Simulation summary

Compound; Space group; System; Theory; Remark; Result
zinc-blende boron monoarsenide; -; point defect H_i, charge -1, C3v symmetry, local vibrational mode: the 4th highest of 4, mostly of atoms other than the defect's H, in a phonon gap; r²SCAN; -; "kinetic energy fraction of the mode localized on a B neighbor at 1.20 Å from the defect H 0.83; fractional contribution of the defect's hydrogen atom to the kinetic energy of the mode 0.05"
C-type yttrium sesquioxide; -; H_i-N_O complex, charge 0, C1 symmetry, local vibrational mode: the 3rd highest of 3, a bend or wag of H across its bond to N; r²SCAN; -; "fractional contribution of the defect's hydrogen atom to the kinetic energy of the mode 0.91; fractional contribution of the defect's nitrogen atom to the kinetic energy of the mode 0.04; angular deviation from ⟨110⟩ of the motion of the hydrogen atom in the defect 2 degrees"
zinc-blende gallium monoarsenide; F-43m; Mg_Ga-B_Ga complex, charge -1, Cs symmetry, local vibrational mode: the highest of 6; r²SCAN; -; "fractional contribution of the defect's boron atom to the kinetic energy of the mode 0.94; squared amplitude of the normalised mass-weighted eigenvector on one As atom at a distance of 2.14 Å from the defect B 0.04; angular deviation from ⟨110⟩ of the motion of the boron atom in the defect 9 degrees"
4H-carborundum; -; O_i-Ga_Si complex, 4H polytype, charge 0, Cs symmetry, local vibrational mode: the highest of 2, mainly a stretch of C-O; r²SCAN; -; "kinetic energy fraction of the mode localized on a C neighbor at 1.36 Å from the defect O 0.53; fractional contribution of the defect's oxygen atom to the kinetic energy of the mode 0.45; inclination to the c axis of the motion of the oxygen atom in the defect 32 degrees"
argutite (germanium(IV) oxide); -; V_O-N_O complex, charge -1, C1 symmetry, local vibrational mode: the only one; r²SCAN; -; "fractional contribution of the defect's nitrogen atom to the kinetic energy of the mode 0.82; squared amplitude of the normalized mass-weighted eigenvector on an O atom close to the defect 0.10; inclination to the c axis of the motion of the nitrogen atom in the defect 88 degrees"
wurtzite gallium mononitride; P63mc; Be_i-Ca_Ga complex, charge +1, C1 but nearly Cs symmetry, local vibrational mode: the 7th highest of 9 found about its light atoms, mostly of atoms other than the defect's Be, in a phonon gap; r²SCAN; further local modes may be missing; "squared amplitude of the normalised mass-weighted eigenvector on one N atom at a distance of 1.68 Å from the defect Be 0.33; squared amplitude of the normalised mass-weighted eigenvector on one N atom at a distance of 1.67 Å from the defect Be 0.32; squared amplitude of the normalised mass-weighted eigenvector on one N atom at a distance of 1.59 Å from the defect Be 0.16; fractional contribution of the defect's beryllium atom to the kinetic energy of the mode 0.05"
c-boron nitride; -; point defect B_i, charge 0, C2v symmetry, local vibrational mode: the 2nd highest of 3, mostly of atoms other than the defect's B; r²SCAN; may lie within the host's longitudinal optical band; "squared amplitude of the normalised mass-weighted eigenvector on one N atom at a distance of 1.27 Å from the defect B 0.43; fractional contribution of a nearby boron atom to the kinetic energy of the mode (greater of 2 such contributions) 0.22; fraction of the mode's kinetic energy on a nearby B atom (smaller contribution of 2 such atoms) 0.21"
rutile tin(IV) oxide; -; N_O-F_O complex, charge 0, C2v symmetry, local vibrational mode: the 3rd highest of 3, in a phonon gap; r²SCAN; -; "fractional contribution of the defect's fluorine atom to the kinetic energy of the mode 0.79; inclination to the c axis of the motion of the fluorine atom in the defect 90 degrees"
ordered Hf0.5Zr0.5O2; Pc; N_O-Al_Hf complex, polar orthorhombic phase, Hf and Zr in alternate (001) planes, charge +1, at a 3-fold site of O, C1 symmetry, local vibrational mode: the only one, mainly a stretch of O-N; r²SCAN; -; "squared amplitude of the normalised mass-weighted eigenvector on one O atom at a distance of 1.42 Å from the defect N 0.50; fractional contribution of the defect's nitrogen atom to the kinetic energy of the mode 0.48"
monoclinic gallium sesquioxide; -; Si_Ga-In_Ga complex, charge +1, at a 6-fold site of Ga and a 4-fold site of Ga, C1 symmetry, local vibrational mode: the 2nd highest of 4; r²SCAN; -; "squared amplitude of the normalised mass-weighted eigenvector on one O atom at a distance of 1.64 Å from the defect Si 0.41; fractional contribution of the defect's silicon atom to the kinetic energy of the mode 0.37; squared amplitude of the normalised mass-weighted eigenvector on one O atom at a distance of 1.66 Å from the defect Si 0.11"
cubic zinc telluride; -; P_Te-Al_Zn complex, charge 0, C3v symmetry, local vibrational mode: the 2nd highest of 6 found about its light atoms, 2-fold degenerate; r²SCAN; "the defect has a further local mode, which wasn't calculated; further local modes may be missing"; "fractional contribution of the defect's phosphorus atom to the kinetic energy of the mode 0.78; mode KE fraction on one Zn at 2.36 Å from defect P (max. of 3 values) 0.06; 2nd highest kinetic energy distribution (KED) fraction among the 3 zinc atoms 2.36 Å from the defect's phosphorus 0.06; squared amplitude of the normalised mass-weighted eigenvector on a Zn atom 2.36 Å from the defect P, 3rd largest of 3 such values 0.06; fractional contribution of the defect's aluminum atom to the kinetic energy of the mode 0.05"
monoclinic indium gallium zinc oxide; P2/m; O_i-Al_Ga complex, Ga and Zn ordered in rows, charge -2, C1 symmetry, local vibrational mode: the highest of 3 found about its light atoms; r²SCAN; the structure may be metastable in r2SCAN; "squared amplitude of the normalised mass-weighted eigenvector on one O atom at a distance of 1.75 Å from the defect Al 0.62; fractional contribution of the defect's aluminum atom to the kinetic energy of the mode 0.21; fractional contribution of the defect's oxygen atom to the kinetic energy of the mode 0.05; squared amplitude of the normalised mass-weighted eigenvector on one O atom at a distance of 1.85 Å from the defect Al 0.05"
zinc-blende aluminium arsenide; -; H_i-C_As complex, charge 0, C3v symmetry, local vibrational mode: the highest of 9, mainly a stretch of C-H; r²SCAN; -; "fractional contribution of the defect's hydrogen atom to the kinetic energy of the mode 0.93; fractional contribution of the defect's carbon atom to the kinetic energy of the mode 0.07; angular deviation from ⟨111⟩ of the motion of the hydrogen atom in the defect 0 degrees"
zinc-blende indium monophosphide; -; P_In-C_P complex, charge -1, C3v symmetry, local vibrational mode: the 3rd highest of 6, 2-fold degenerate, in a phonon gap; r²SCAN; -; "fractional contribution of the defect's phosphorus atom to the kinetic energy of the mode 0.61; fractional contribution of the defect's carbon atom to the kinetic energy of the mode 0.08; highest proportion of the mode's vibrational kinetic energy localised on any one of the 3 P neighbours 2.69 Å from the P of the defect 0.06; E_kin(atom)/E_kin(mode) for P at 2.69 Å from the defect P (rank 2 of 3 such atoms, largest share first) 0.05; mode kinetic energy fraction on the 3rd largest contributor of the 3 P neighbours 2.69 Å from the defect's P 0.05"
zinc-blende GaP; F-43m; O on P's site next to Si on Ga's site, charge 0, Cs symmetry, local vibrational mode: the 5th highest of 6, in a phonon gap; r²SCAN; -; "greater of the fractional contributions to the mode kinetic energy from the 2 P neighbours 2.27 Å away from the Si of the defect 0.16; fractional contribution of the defect's oxygen atom to the kinetic energy of the mode 0.15; fraction of the mode's kinetic energy on a P atom 2.27 Å from the defect's Si atom (smaller fraction of 2 such atoms) 0.15; fractional contribution of the defect's silicon atom to the kinetic energy of the mode 0.13; fractional contribution of a nearby gallium atom to the kinetic energy of the mode (greater of 2 such contributions) 0.08; fraction of the mode's kinetic energy on a nearby Ga atom (smaller contribution of 2 such atoms) 0.07"
A-type lanthanum sesquioxide; -; N_O-Al_La complex, charge -1, at a 4-fold site of O, C1 but nearly Cs symmetry, local vibrational mode: the 2nd highest of 4, mainly a stretch of O-Al; r²SCAN; -; "fraction of the mode's kinetic energy on an O atom 1.82 Å from the defect's Al (larger fraction of 2 such atoms) 0.40; squared amplitude of the normalised mass-weighted eigenvector on one O atom at a distance of 1.84 Å from the defect Al 0.19; kinetic energy distribution (KED) fraction for the more weakly contributing of 2 O atoms located 1.82 Å from the defect Al 0.18; fractional contribution of the defect's aluminum atom to the kinetic energy of the mode 0.17"
wurtzite AlN; P63mc; C on Al's site, charge +2, Cs symmetry, local vibrational mode: the 3rd highest of 3, mostly of atoms other than the defect's C; r²SCAN; may lie within the host's longitudinal optical band; "KE(N)/KE(mode) for N at 1.42 Å from defect C (maximum over 3 such atoms) 0.32; proportion of the vibrational mode's kinetic energy carried by an N neighbour 1.42 Å away from the C of the defect (2nd greatest share of 3 such neighbours) 0.31; fraction of the mode's kinetic energy on an N atom 1.42 Å from the defect's C (3rd largest fraction among 3 such atoms) 0.31"
zinc-blende SiGe; F-43m; vacancy of Ge next to interstitial O, an ordered alloy, charge 0, C2v symmetry, local vibrational mode: the 4th highest of 5, mostly of atoms other than the defect's O; r²SCAN; -; "greater of the fractional contributions to the mode kinetic energy from the 2 Si neighbours 1.69 Å away from the O of the defect 0.39; fraction of the mode's kinetic energy on a Si atom 1.69 Å from the defect's O atom (smaller fraction of 2 such atoms) 0.25; normalized kinetic energy distribution (KED) weight of the Ge atom contributing most to the mode out of 4 nearby 0.04; mode kinetic energy fraction on the 2nd-largest contributor of 4 nearby Ge atoms 0.04; fractional contribution of a nearby germanium atom to the kinetic energy of the mode (3rd highest of 4 such contributions) 0.03; squared amplitude of the normalised mass-weighted eigenvector on a nearby Ge atom (4th largest value among 4 such atoms) 0.03"
rhombohedral LaAlO3; R-3c; Mg on Al's site next to N on O's site, charge +4, C1 symmetry, local vibrational mode: the highest of 4 found about its light atoms, mainly a stretch of O-N; r²SCAN; -; "fractional contribution of the defect's nitrogen atom to the kinetic energy of the mode 0.58; squared amplitude of the normalised mass-weighted eigenvector on one O atom at a distance of 1.29 Å from the defect N 0.34; squared amplitude of the normalised mass-weighted eigenvector on one O atom at a distance of 1.30 Å from the defect N 0.06; inclination to the c axis of the motion of the nitrogen atom in the defect 65 degrees"
diamond-cubic Ge; Fd-3m; Al on Ge's site next to interstitial F, at the measured lattice, charge -2, C3v symmetry, local vibrational mode: the highest of 2, mainly a stretch of Al-F; r²SCAN; -; "fractional contribution of the defect's fluorine atom to the kinetic energy of the mode 0.56; fractional contribution of the defect's aluminum atom to the kinetic energy of the mode 0.42; angular deviation from ⟨111⟩ of the motion of the fluorine atom in the defect 0 degrees"
2H-tungsten(IV) selenide; -; P_Se-O_Se complex, 2H polytype, at the measured lattice, charge -1, C3v symmetry, local vibrational mode: the 3rd highest of 5; r²SCAN; -; "fractional contribution of the defect's phosphorus atom to the kinetic energy of the mode 0.82; fractional contribution of the defect's oxygen atom to the kinetic energy of the mode 0.04; mode KE fraction on one W at 2.07 Å from defect O (max. of 3 values) 0.04; 2nd highest kinetic energy distribution (KED) fraction among the 3 tungsten atoms 2.07 Å from the defect's oxygen 0.04; squared amplitude of the normalised mass-weighted eigenvector on a W atom 2.07 Å from the defect O, 3rd largest of 3 such values 0.04; inclination to the c axis of the motion of the phosphorus atom in the defect 0 degrees"
cubic carbon; Fd-3m; C_i-C_i complex, charge -1, C1 symmetry, local vibrational mode: the 4th highest of 9 found about its light atoms; r²SCAN; -; "fraction of the mode's kinetic energy on the defect C whose nearest-C distance is the shorter 0.45; E_kin(atom)/E_kin(mode) for one C at 1.36 Å from the defect C 0.23; E_kin(atom)/E_kin(mode) for one C at 1.40 Å from the defect C 0.12; E_kin(atom)/E_kin(mode) for one C at 1.28 Å from the defect C 0.11; tilt of the vibration direction away from a ⟨111⟩ axis for the defect C with the shorter separation from its nearest C 12 degrees"
wurtzite BeO; P63mc; interstitial H next to interstitial H, charge 0, C3v symmetry, local vibrational mode: the highest of 3, mainly a stretch of H-H; r²SCAN; -; "fractional contribution to the mode's kinetic energy from the defect's other hydrogen atom 0.51; fractional contribution of one of the defect's two hydrogen atoms to the kinetic energy of the mode 0.48; tilt of the oscillation direction away from the c-axis for the other H atom of the defect complex 0 degrees"
CuAu-I ordered In0.5Ga0.5As; P-4m2; H_i-Be_Ga complex, In and Ga in alternate (001) planes (the real alloy is mostly random), charge 0, Cs symmetry, local vibrational mode: the highest of 6, mainly a stretch of As-H; r²SCAN; the cell may be too small; "fractional contribution of the defect's hydrogen atom to the kinetic energy of the mode 0.99; inclination to the c axis of the motion of the hydrogen atom in the defect 52 degrees"